Calculated properties

tetragonal Co₄Ge₆Y [I4̄2m, tetragonal] by r2SCAN => bulk modulus 144 GPa
Ca2GaAl [Cmcm] by r2SCAN => bulk modulus 45 GPa
orthorhombic CuIn₄IrSr₂ [Amm2, orthorhombic] by r2SCAN => bulk modulus 54 GPa
orthorhombic CuMn₂Se₄Sr [Cmcm, orthorhombic] by r2SCAN => bulk modulus 59 GPa
hexagonal In₂IrMg₄Ni [P6̄m2, hexagonal] by r2SCAN => bulk modulus 82 GPa
tetragonal Ge₂TaV₂Zr [P4mm, tetragonal] by r2SCAN => bulk modulus 164 GPa
orthorhombic AgFO₂ [Cmcm, orthorhombic] by r2SCAN+rVV10 => bulk modulus 17 GPa
monoclinic BiMo₂S₂ [P2₁/m, monoclinic] by r2SCAN => bulk modulus 75 GPa
La2Ga3Si [P-6m2] by r2SCAN => bulk modulus 78 GPa
orthorhombic Co₂MgSc₆ [Immm, orthorhombic] by r2SCAN => bulk modulus 66 GPa
triclinic AsCaF₇ [P1̄, triclinic] by r2SCAN => bulk modulus 43 GPa
triclinic LiMoS₂ [P1̄, triclinic] by r2SCAN => bulk modulus 87 GPa